We ran HSE12s on cubic plutonium dodecaboride (PuB₁₂) (Fm-3m) (+2% axial strain in the [001] direction) and found that its net magnetic moment μ is 0.37 μB/atom. When tetragonal AlCo₄Ti₃ (P4/mmm) is calculated with LDA (VWN), the net magnetic moment μ is 0.20 μB/atom. When cubic ZnFeMnV (F-43m) is calculated with DFT-r2SCAN (remark: doubtful), the net magnetic moment μ is 1.01 μB/atom. We ran DFT-PBEsol on Fe5GaIn2 (P4/mmm) and found that its net magnetic moment μ is 1.33 μB/atom.